In2Ga2Al2SbAs5 (space group P1) by LDA -> energy of mixing from InGaAlAs3 and InGaAlSb3 in the Cc structure 6.381 meV/atom